Computed values

We ran r2SCAN ΔSCF on r2SCAN+rVV10 geometries on a surface Cu atom (bonded to 9 Cu, and to S of the adsorbate; 0.1 Å above the adsorbate-free surface's top heavy atom) beside intact adsorbed HexSH on bare Cu(111) (coverage 0.67 per nm²) (remark: its lab check passed, but had no case like this) and found that its core-level Cu 2p3/2 binding energy (from the Fermi level, calibrated to one measured line) is 932.83 eV, its core-level Cu 2p3/2 binding-energy shift (relative to the substrate's own line) is 0.02 eV, its initial-state part of the Cu 2p3/2 shift (relative to the substrate's own line) is 0.08 eV and its final-state (screening) part of the Cu 2p3/2 shift (relative to the substrate's own line) is -0.06 eV.